Calculated properties

r²SCAN+rVV10 gives ZnIn2TeSe3 (space group P1) a rms displacement along one axis at 0 K (Zn) of 0.050 Å, a rms displacement along one axis at 0 K (In) of 0.043 Å, a rms displacement along one axis at 0 K (Te) of 0.041 Å and a rms displacement along one axis at 0 K (Se) of 0.045 Å.